Computed values

TaCoNi2(112) surface [No. 139] | BEEF-vdW, on RPBE's structures | E_ads(H) from BEEF-vdW: -0.56 eV | E_ads(N) from BEEF-vdW: -0.68 eV | BEEF-vdW adsorption energy difference (H minus N): 0.12 eV
millerite (NiS), (11-20) surface plane, slab: large | BEEF-vdW, on RPBE's structures | E_ads(H) from BEEF-vdW: -0.17 eV | E_ads(S) from BEEF-vdW: -0.09 eV | BEEF-vdW adsorption energy difference (H minus S): -0.08 eV